Simulation summary

CrPd3Cu2 [Cmmm] by r²SCAN => main component V_zz of the EFG tensor at Cr 0.88 ×10²¹ V/m², asymmetry parameter η of the Cr EFG tensor 0.21, Cr quadrupolar coupling magnitude 3.19 MHz, highest-frequency Cr NQR line 1.61 MHz
Y3GaSe6 [Cmc21] by r²SCAN+rVV10 => main component V_zz of the EFG tensor at Ga 2.67 ×10²¹ V/m², asymmetry parameter η of the Ga EFG tensor 0.79, Ga quadrupolar coupling magnitude 11.1 MHz, highest-frequency Ga NQR line 6.07 MHz